cobalt gallium selenide (CoGa$_{2}$Se$_{4}$) (#121) | r2SCAN | energy of formation -0.61 eV per atom
Zn$_{4}$BeSe$_{4}$Te (#8) | HSE06 | calculated smallest direct gap 2.284 eV
Ti-W-Co-Cu compound TiWCoCu (#47) | HSE06 | volume 13.1 Å³ per atom
Ta-Nb-Mo compound TaNb$_{4}$Mo (#65), -2% uniaxial strain along [100] | r2SCAN | volume 17.5 Å³ per atom
Li$_{2}$Cs$_{2}$SSe (#99) | PBEsol | energy of formation -1.23 eV per atom
potassium copper selenide (KCuSe) (#187) | HSE06 | calculated band gap 1.24 eV
Ta$_{2}$TiCN$_{2}$ (#164) | WC | volume 10.3 Å³ per atom
Li2AuAs (Cmcm) | WC (remark: doubtful: it includes the strain energy of another functional's geometry) | energy of formation -0.55 eV per atom